DFT results

formula & space group & case & method & remark & result & experiment \\
\hline
CsH$_{6}$MnRb & F$\bar{4}$3m, #216 & - & GGA-PBE & - & min. optical phonon freq. at Γ (imag. as negative) 60.62 1/cm & - \\
BaSrTi2O6 & P4mm & +1.2% uniaxial strain along [100] & PET-OMAD-S (machine-learned potential) & - & min. optical phonon freq. at Γ (imag. as negative) -162.6 1/cm & - \\
CuLaMo$_{2}$O$_{6}$ & P4/mmm, #123 & - & CHGNet 0.3.0 (machine-learned potential) & - & min. optical phonon freq. at Γ (imag. as negative) -106.0 1/cm & - \\
Cs2HfI6 & Fm-3m & - & r²SCAN & - & min. optical phonon freq. at Γ (imag. as negative) 15.39 1/cm; relative permittivity ε$_{r}$ (electronic contribution, averaged over directions) 3.771; directionally averaged long-wavelength refractive index 1.942; signed birefringence (n$_{ε}$ − n$_{ω}$) 0.000 & - \\
PtNiAl & P3m1 & - & EAM (force field) & doubtful: it relaxed to a cell whose proportions differ from the given one's by over 8% & min. optical phonon freq. at Γ (imag. as negative) 87.45 1/cm & - \\
ordered Ti$_{0.5}$Hf$_{0.5}$O$_{2}$ & F$\bar{4}$3m, #216 & - & GGA-PBEsol & - & min. optical phonon freq. at Γ (imag. as negative) 41.70 1/cm; relative permittivity ε$_{r}$ (electronic contribution, averaged over directions) 2.711; directionally averaged long-wavelength refractive index 1.646; signed birefringence (n$_{ε}$ − n$_{ω}$) 0.000 & Ti0.5Hf0.5O2 (orthorhombic, Pbcn): refractive index 2.2 (film, at 550 nm, annealed, XPS Hf:Ti 0.38:0.62) \\
V2Nb & P-3m1 & - & PET-OMat-S (machine-learned potential) & - & min. optical phonon freq. at Γ (imag. as negative) -119.0 1/cm & - \\
O$_{6}$Pb$_{2}$SnTi & P2$_{1}$/c, #14 & - & SevenNet-0+D3(BJ) (machine-learned potential) & - & min. optical phonon freq. at Γ (imag. as negative) -165.6 1/cm & - \\
tungstenite (S$_{2}$W) & P6$_{3}$/mmc, #194 & uniaxial [11$\bar{2}$0] strain of -1.5% & SevenNet-l3i5+D3(BJ) (machine-learned potential) & - & min. optical phonon freq. at Γ (imag. as negative) 19.85 1/cm & - \\
Sr2HfNbO6 & No. 123 & - & SevenNet-l3i5 (machine-learned potential) & - & min. optical phonon freq. at Γ (imag. as negative) -121.5 1/cm & - \\
CuPt-ordered In2PAs & R3m & +1% uniaxial strain along [0001] & PET-OMAD-S (machine-learned potential) & - & min. optical phonon freq. at Γ (imag. as negative) 48.14 1/cm & - \\
ordered W$_{0.5}$Mo$_{0.5}$Se$_{2}$ & Pmmn, #59 & [001] axis strained by -4.5%, remaining dimensions unchanged & PET-OMAD-S+D3(BJ) (machine-learned potential) & - & min. optical phonon freq. at Γ (imag. as negative) 31.33 1/cm & - \\